Simulation summary

ωB97X-D3(BJ) gives the gas-phase conversion of TaBr₅ to Ta(SiCl₃)Br₄ via silylation by SiHCl₃ with release of HBr (remark: an atom bridges the metal and another atom in the product) a Ta–Si internuclear separation for the new bond in the first-listed product of 2.57 Å, a Ta-Si Mayer BO (bond formed, product 1) of 0.86 and a Hirshfeld charge q(Ta) in the first product of 0.38 e.